Calculated properties

crystal; symmetry; theory; calculated minimum vertical band gap [eV]
Zn₄CdSe₄Te; Imm2, No. 44; PBE0; 2.288